Simulation summary

vdW-DF-C09 gives Rb2LiSb in Cmcm a computed band gap of 0.7 eV. DFT (PBEsol) predicts that the (001) surface of orthorhombic NiScMg in #63 (film 9.4 angstroms in thickness) has a work function of 3.6 eV. hybrid DFT (HSE06) predicts that orthorhombic AgAu2Y3CdMg2 in #38 has a density of states within about 0.4 eV of the Fermi level of 0.608 states/eV per atom and an energy of mixing from Mg3Y3Au2Ag and Cd3Y3Au2Ag in the P-62m structure of -9.429 meV/atom. DFT (r2SCAN) gives the B(C) defect (site 2 of 3) in rhombohedral TiTa4C5 in #166 (site fraction 1/20) a substitution energy of 0.1 eV. hybrid DFT (HSE06) gives the (100) surface of tetragonal AuPdPtTi in #119 (film 3.9 angstroms in thickness) a computed band gap of 0.0 eV. r2SCAN+SOC predicts that orthorhombic Mo2W2Nb3 in #69 has a computed band gap of 0.0 eV. PBEsol+DMFT gives the (100) surface of tetragonal Pd2BaSb2 in #129 (film 4.7 angstroms in thickness) a computed band gap of 0.0 eV. DFT (r2SCAN) gives MgZr2N3 in Pnma a volume of 12 Å³ per atom. r2SCAN+D3(BJ) predicts that cubic InCaF6 in #225 has a density of states within about 0.2 eV of the Fermi level of 1.758 states/eV per atom. MACE-MPA-0 (machine-learned potential) gives the N(O) defect (3-fold site) in monoclinic AlIn2ScO6 in #12 (site fraction 1/24) a substitution energy of 4.6 eV. hybrid DFT (HSE06) gives the (11-20) surface of Mg6Ir2Ag in P-3m1 (6.8 Å film) a computed band gap of 0.0 eV. DFT (r2SCAN) gives orthorhombic Al4NiCu3Rh4 in #38 a mean distance from Ni to its 10 nearest neighbours of 2.735 Å. DFT (r2SCAN) predicts that the (001) surface of tetragonal ScY4La4 in #139 (film 5.1 angstroms in thickness) has a computed band gap of 0.0 eV. DFT (r2SCAN) gives orthorhombic Sn3InAg4Au2 in #38 a density of states within about 0.4 eV of the Fermi level of 0.350 states/eV per atom. BEEF-vdW predicts that the (010) surface of orthorhombic Cu3Ba2O5 in #71 (film 3.9 angstroms in thickness) has a density of states within about 0.2 eV of the Fermi level of 0.289 states/eV per atom. vdW-DF2 gives the neutral Cu(Cd) defect (site 1 of 2) in monoclinic InCd2CuSe4 in #8 (32-atom host supercell) a computed gap between filled and empty levels of 0.000 eV. DFT (r2SCAN) predicts that tetragonal Al2PtSrSi in #107 has a density of states within about 0.4 eV of the Fermi level of 0.319 states/eV per atom. r2SCAN+D3(BJ) predicts that the (10-10) surface of trigonal Sc3As2S in #164 (film 16.3 angstroms in thickness) has a density of states within about 0.2 eV of the Fermi level of 0.525 states/eV per atom. HSE12 predicts that the (001) surface of monoclinic AgBO2 in #15 (film 7.6 angstroms in thickness) has a computed smallest direct gap of 4.232 eV. rVV10 gives a (0001)-cut slab of Ga2Mg (~10 Å thick, outermost Ga replaced by In) (remark: doubtful) a density of states within about 0.2 eV of the Fermi level of 0.488 states/eV per atom. HSE12 gives the (11-20) surface of HgSnS in P3m1 (5.9 Å film) a computed band gap of 1.9 eV. r2SCAN+rVV10 gives monoclinic Cd2Rb2SSe2 in #12 a computed widest gap near the Fermi level of 1.691 eV and a computed gap between filled and empty levels of 1.691 eV. DFT (r2SCAN) gives the (10-10) surface of hexagonal MgCsI3 in #194 (film 21.1 angstroms in thickness) an ionization energy of 5.5 eV. MS2 predicts that the (010) surface of MgCdS2 in Pmmn (15.9 Å film) (remark: doubtful: it includes the strain energy of another functional's geometry) has a surface energy of 0.4 J/m². DFT (r2SCAN) gives the (100) surface of tetragonal PtFe3 in #139 (film 9.1 angstroms in thickness) a surface energy of 2.3 J/m². HISS gives CrPtNi3 in C2/m a density of states within about 0.2 eV of the Fermi level of 0.637 states/eV per atom. DFT-LDA predicts that the (100) surface of monoclinic InAg5Au4 in #12 (film 21.7 angstroms in thickness) has a computed band gap of 0.0 eV. DFT (PBEsol) gives the (11-20) surface of rhombohedral CrTi3N4 in #166 (film 4.5 angstroms in thickness) a density of states within about 0.2 eV of the Fermi level of 0.602 states/eV per atom, a spin polarisation near the Fermi level of 22.34 % and a largest spin moment on one atom of 1.633 μB. optB88-vdW predicts that the In(Ge) defect (site 6 of 9) in trigonal ordered Ge0.5625Si0.4375 in #156 (site fraction 1/27) (remark: doubtful: it includes the strain energy of another functional's geometry) has a substitution energy of 1.0 eV. hybrid DFT (HSE06) predicts that Zr3Ir2RhGa3 in P-62m (remark: doubtful: it includes the strain energy of another functional's geometry) has a formation energy of -1.0 eV per atom. r2SCAN+rVV10 predicts that a two-dimensional structure of monoclinic Sn4MoS10 in #12 (1L nanosheet) has a density of states within about 0.2 eV of the Fermi level of 0.161 states/eV per atom, a spin polarisation near the Fermi level of 99.78 % and a largest spin moment on one atom of 1.455 μB. DFT (r2SCAN) predicts that the neutral Va(In) defect (site 2 of 2) in tetragonal Ga3In4Sb7 in #119 (28 atoms per supercell, pure elements as reference) has a formation energy of 2.8 eV.